With DFT (PBEsol), we obtain for InAl3N3As (space group P3m1) (+3% biaxial strain in the (0001) plane) a density of states within about 0.2 eV of the Fermi energy of 0.114 states/eV per atom, an energy relative to the unstrained structure of 15.56 meV atom⁻¹ and a ⟨σ_∥⟩ (tension positive) of 5.618 GPa.

With DFT (PBE), we obtain for InTe (space group F-43m) a density of states within about 0.2 eV of the Fermi energy of 0.830 states/eV per atom and a mean Fermi speed of 4.020 10⁵ m/s.